First-principles data

At the PBE level, EuMoN3 [Pm-3m] shows an energy of formation of -0.5 eV/atom. At the r2SCAN level, NiMnN2 [R-3m] shows an energy of formation of -0.2 eV/atom. According to PBE, Al8Sc3Y [P-4m2] has an energy of formation of -0.5 eV/atom. At the r2SCAN+rVV10 level, Li2Ge2O5 [Ccc2] shows an energy of formation of -2.0 eV/atom.